Computed values

- the gas-phase reaction CuCp(NMe3) → CuCp + NMe3: ωB97M-V//PBE0-D3(BJ) (remark: this method missed its lab check; unsure, as CCSD(T) disagrees) bond dissociation enthalpy at 298 K 145.5 kJ/mol, ΔrG (298 K, 1 bar) 105 kJ/mol, ΔrG (500 K, 1 bar) 75 kJ/mol, ΔrG (700 K, 1 bar) 45 kJ/mol
- gas-phase reaction RuCpCl(CO)2 → RuCpCl(CO) + CO: PBE0-D3(BJ) (remark: this method missed its lab check) bond dissociation enthalpy at 298 K 167.8 kJ/mol, reaction entropy at 298 K and 1 bar 158 J/(mol K)